DFT results

Within r2SCAN meta-GGA, a neutral N vacancy in TaMoN in P4/nmm is found to have a vacancy-induced Δμ_tot of 0.00 μ_B.

A neutral vacancy on the Fe sublattice in Fe2Pt5 in C2/c, #15 was studied in r2SCAN meta-GGA, where its vacancy-induced Δμ_tot equals -2.77 μ_B.

Within r2SCAN meta-GGA, a neutral vacancy on the Pd sublattice in BaPdPt2 in R-3m, #166 is found to have a vacancy-induced Δμ_tot of 0.00 μ_B.

Within r2SCAN meta-GGA, a neutral vacancy on the Bi sublattice in sodium bismuth sulfide in P4_12_12, #92 is found to have a vacancy-induced Δμ_tot of 1 μ_B.

Within r2SCAN+rVV10, a neutral vacancy on the Bi sublattice in Bi3IrSi4Te12 in R3, #146 is found to have a vacancy-induced Δμ_tot of 0.00 μ_B.

A neutral vacancy on the O sublattice in Ba2Ir3O8 in C2/m, #12 was studied in r2SCAN meta-GGA, where its vacancy-induced Δμ_tot equals 0.00 μ_B.

Within r2SCAN meta-GGA, a neutral vacancy on the O sublattice in Ba2BiV3O11 in P2_1/c, #14 is found to have a vacancy-induced Δμ_tot of 2 μ_B.

A neutral Al vacancy in Al8Sb3As5 in P-42m was studied in r2SCAN+rVV10, where its vacancy-induced Δμ_tot equals 0.00 μ_B.

Within r2SCAN+rVV10, a neutral vacancy on the Ge sublattice in CsCuZnAl4Ge4S12 in I-4, #82 is found to have a vacancy-induced Δμ_tot of 0.01 μ_B.

A neutral O vacancy in Ba2NiIrO6 in P3m1 was studied in r2SCAN+U, where its vacancy-induced Δμ_tot equals 1.08 μ_B.

A neutral vacancy on the Cd sublattice in CdBeTe2 in Pna2_1, #33 was studied in r2SCAN+rVV10, where its vacancy-induced Δμ_tot equals 0.64 μ_B.

Within r2SCAN+rVV10, a neutral vacancy on the S sublattice in Ba4Sr12LaAsS16 in I4/m, #87 is found to have a vacancy-induced Δμ_tot of 0.03 μ_B.

Within r2SCAN meta-GGA, a neutral Mo vacancy in Ti8Mo9Al47 in Pmmm is found to have a vacancy-induced Δμ_tot of -1.38 μ_B.

A neutral vacancy on the O sublattice in AgCuAl2O4 in P-6m2, #187 was studied in HSE06 hybrid DFT, where its vacancy-induced Δμ_tot equals 0.00 μ_B.

A neutral V vacancy in SrV2O(PO4)2 in Pnma was studied in r2SCAN+U, where its vacancy-induced Δμ_tot equals -5 μ_B.

A neutral O vacancy in TaO(AsO4) in Cmc21 was studied in r2SCAN meta-GGA, where its vacancy-induced Δμ_tot equals 0.00 μ_B.

Within r2SCAN meta-GGA, a neutral vacancy on the N sublattice in Nb4N5 in I4/m, #87 is found to have a vacancy-induced Δμ_tot of 0.00 μ_B.

A neutral vacancy on the N sublattice in BaZrN2 in P4/nmm, #129 was studied in DFT (PBEsol), where its vacancy-induced Δμ_tot equals 0.00 μ_B.

Within r2SCAN meta-GGA, a neutral vacancy on the Sn sublattice in half-Heusler HfPtSn is found to have a vacancy-induced Δμ_tot of 0.00 μ_B.

A neutral vacancy on the Hg sublattice in Hg2Cd2TeSe3 in C2, #5 was studied in r2SCAN+rVV10, where its vacancy-induced Δμ_tot equals 0.00 μ_B.

Within r2SCAN meta-GGA, a neutral vacancy on the S sublattice in KNa13Ra7Ba14Hg7As14S14 in P3, #143 is found to have a vacancy-induced Δμ_tot of 0.00 μ_B.

Within r2SCAN meta-GGA, a neutral N vacancy in Li18CaMg2Hf6Zr6N24 in P-3m1 is found to have a vacancy-induced Δμ_tot of 0.00 μ_B.

Within r2SCAN meta-GGA, a neutral vacancy on the N sublattice in V2W10N13 in Pmm2, #25 is found to have a vacancy-induced Δμ_tot of 0.36 μ_B.

Within r2SCAN meta-GGA, a neutral vacancy on the Al sublattice in Lu3Al3V2O12 in Ia-3d, #230 is found to have a vacancy-induced Δμ_tot of -3 μ_B.

Within r2SCAN+rVV10, a neutral vacancy on the Se sublattice in Ca2TeSe in P6_3/mmc, #194 is found to have a vacancy-induced Δμ_tot of 0.00 μ_B.

Within r2SCAN meta-GGA, a neutral Mg vacancy in Mg9PdSi10P20 in I-4 is found to have a vacancy-induced Δμ_tot of 0.00 μ_B.

Within r2SCAN meta-GGA, a neutral vacancy on the Ga sublattice in B2 RhGa in Pm-3m, #221 is found to have a vacancy-induced Δμ_tot of 0.00 μ_B.

A neutral O vacancy in Co2ScAl3O8 in P21 was studied in r2SCAN+U, where its vacancy-induced Δμ_tot equals 0.00 μ_B.

A neutral vacancy on the O sublattice in SnTa3O6 in P6_3, #173 was studied in r2SCAN meta-GGA, where its vacancy-induced Δμ_tot equals 0.00 μ_B.

A neutral vacancy on the O sublattice in gahnite (zinc aluminate) was studied in r2SCAN meta-GGA, where its vacancy-induced Δμ_tot equals 0.00 μ_B.

A neutral vacancy on the Ca sublattice in Ca2Mg2PtAs3 in P6_3/mmc, #194 was studied in r2SCAN meta-GGA, where its vacancy-induced Δμ_tot equals 0.00 μ_B.

Within r2SCAN meta-GGA, a neutral Sc vacancy in L12 ScPt3 in Pm-3m is found to have a vacancy-induced Δμ_tot of 0.00 μ_B.